Simulation summary

NdAlO₃(101̄4) [R3̄c]/SiO₂(101̄0) [P3₂21] interface by r2SCAN+rVV10 -> shortest interfacial contact distance 1.59 Å
film of NiSi(111) [Pnma] on Ba₂PCl(0001) [R3̄m] by r2SCAN+rVV10 with HSE06 band edges (remark: this method failed a lab check: a barrier's change between two metals on one substrate) -> barrier height ΦBn 1.44 eV, barrier height ΦBp 0.379 eV
Pd6As [P4/mmm], partner: MgO(001), face: (0 0 1) by r²SCAN -> work of adhesion to MgO(001) (r2SCAN) 1.10 J m-2
Nb₂AlC(0001) [P6₃/mmc]/Ca(111) [Fm3̄m] interface by r2SCAN+rVV10 -> work of separation per unit area 2.43 J m-2, shortest interfacial contact distance 3.07 Å, contact potential difference (CPD) 1.84 eV
YNiSb(100) [F4̄3m] on top of BaTiO₃(100) [P4mm] by r2SCAN+rVV10 with HSE06 band edges -> band offset VBM(YNiSb) − VBM(BaTiO₃) 3.28 eV, band offset CBM(YNiSb) − CBM(BaTiO₃) 0.394 eV
VN(100) [Fm3̄m]/AlF₃(112̄0) [R3̄c] interface by r2SCAN+rVV10 (remark: this method failed a lab check: work of separation) -> work of separation per unit area 0.721 J m-2
LaNbO₄(221̄) [C2/c]/NaLuS₂(0001) [R3̄m] interface by r2SCAN+rVV10 -> work of separation per unit area 0.459 J m-2, shortest interfacial contact distance 2.20 Å, dipole-induced potential shift at the interface 1.10 eV
Cd(0001) on TaN-terminated tungsten carbide-type TaN(101̄1) by r2SCAN+rVV10 -> interface separation energy 1.46 J m-2, Wad (capped at 2γ_metal) 0.919 J m-2, equilibrium contact angle 0 deg, interfacial spacing d 2.53 Å
AlAsSb (Sb content 6.25%)/GaAs, coherently strained to (001)-oriented GaAs by HSE06+SOC -> band offset CBM(GaAs) − CBM(AlAs₀.₉₃₇₅Sb₀.₀₆₂₅) -0.0549 eV, band offset VBM(AlAs₀.₉₃₇₅Sb₀.₀₆₂₅) − VBM(GaAs) -0.419 eV, calculated band gap Eg of AlAs₀.₉₃₇₅Sb₀.₀₆₂₅ 1.78 eV, calculated band gap Eg of GaAs 1.30 eV
CuInS₂(110) [I4̄2d]/La₂TiO₅(001) [Pnma] interface by r2SCAN+rVV10 -> work of separation per unit area 1.19 J m-2, shortest interfacial contact distance 2.04 Å, dipole-induced potential shift at the interface 2.12 eV
film of PrCd(110) [Pm3̄m] on Ca₃VN₃(001) [Cmcm] by r2SCAN+rVV10 with HSE06 band edges (remark: this method failed a lab check: a barrier's change between two metals on one substrate; 4f levels left out) -> barrier height ΦBn 0.496 eV, barrier height ΦBp 1.41 eV
Li(110) [Im3̄m]/YPd₃(110) [Pm3̄m] interface, coincidence cell 3 by r2SCAN+rVV10 -> work of separation per unit area 2.57 J m-2, shortest interfacial contact distance 2.40 Å, contact potential difference (CPD) -1.20 eV
I-4 ZnGa2S4(100) on C2/c BiVO4(010) by r2SCAN+rVV10 with HSE06 band edges -> band offset VBM(ZnGa₂S₄) − VBM(BiVO₄) 0.906 eV, band offset CBM(ZnGa₂S₄) − CBM(BiVO₄) 1.34 eV
RuO₂/BAs(001) by r2SCAN with HSE06 band edges (remark: this method failed a lab check: a barrier's change between two contacts on one III–V crystal; this method failed a lab check: a barrier's change between two nitrides or other such compounds on Si or Ge) -> barrier height ΦBn 1.69 eV, barrier height ΦBp 0.0672 eV
P-31c Ti6O(10-10) on P63/mmc MoTe2(0001) by r2SCAN+rVV10 (remark: this method failed a lab check: work of separation) -> work of separation per unit area 1.43 J m-2
BaGeF₆(112̄0) [R3̄m]/KLaTe₂(011̄2) [R3̄m] interface, coincidence cell 2 by r2SCAN+rVV10 -> work of separation per unit area 0.253 J m-2, shortest interfacial contact distance 2.58 Å, dipole-induced potential shift at the interface -0.733 eV
CuCl(100) [F4̄3m]/BiVO₄(010) [C2/c] interface by r2SCAN+rVV10 -> work of separation per unit area 0.638 J m-2, shortest interfacial contact distance 1.97 Å, dipole-induced potential shift at the interface -0.205 eV
Ba₄Sb₂O(001) [I4/mmm] on top of Cs₂SnCl₆(100) [Fm3̄m] by r2SCAN+rVV10 with HSE06 band edges -> band offset VBM(Ba₄Sb₂O) − VBM(Cs₂SnCl₆) 3.63 eV, band offset CBM(Ba₄Sb₂O) − CBM(Cs₂SnCl₆) 0.670 eV
Lu(101̄1) [P6₃/mmc]/ZrRu(110) [Pm3̄m] interface, coincidence cell 2 by r2SCAN+rVV10 -> work of separation per unit area 3.19 J m-2, shortest interfacial contact distance 2.74 Å, contact potential difference (CPD) -0.953 eV
Al0.875Ga0.125Sb/InAs0.875Sb0.125 on AlSb(001) by HSE06+SOC -> band offset CBM(InAs₀.₈₇₅Sb₀.₁₂₅) − CBM(Al₀.₈₇₅Ga₀.₁₂₅Sb) -1.42 eV, band offset VBM(Al₀.₈₇₅Ga₀.₁₂₅Sb) − VBM(InAs₀.₈₇₅Sb₀.₁₂₅) 0.0608 eV, calculated band gap Eg of Al₀.₈₇₅Ga₀.₁₂₅Sb 1.46 eV, calculated band gap Eg of InAs₀.₈₇₅Sb₀.₁₂₅ 0.102 eV
Al₂TiO₅(010) [Cmcm] on top of CaO₂H₂(0001) [P3̄m1] by r2SCAN+rVV10 with HSE06 band edges -> band offset VBM(Al₂TiO₅) − VBM(CaO₂H₂) -1.06 eV, band offset CBM(Al₂TiO₅) − CBM(CaO₂H₂) -2.48 eV
Na(110) [Im3̄m]/YAg(110) [Pm3̄m] interface by r2SCAN+rVV10 -> work of separation per unit area 0.975 J m-2, shortest interfacial contact distance 3.17 Å, contact potential difference (CPD) -0.479 eV
KGa₃(110) [I4̄m2] on top of InP(111)A [F4̄3m], coincidence cell 2 by r2SCAN+rVV10 with HSE06 band edges -> band offset VBM(KGa₃) − VBM(InP) 0.894 eV, band offset CBM(KGa₃) − CBM(InP) 0.0316 eV
Mo0.25W0.75S2 on WSe2 by r2SCAN+rVV10 with HSE06 band edges -> band offset CBM(Mo₀.₂₅W₀.₇₅S₂) − CBM(WSe₂) -0.401 eV